With r2SCAN+D3(BJ), we obtain for ordered W0.25Mo0.75S1.5Se0.5 [Pm] (-1% uniaxial strain along [010]) a calculated E_gap of 0.99 eV.
With DFT-PBE, we obtain for a two-dimensional crystal of MoSSe (+1% biaxial strain in its plane) (remark: doubtful) an EA of 3.87 eV.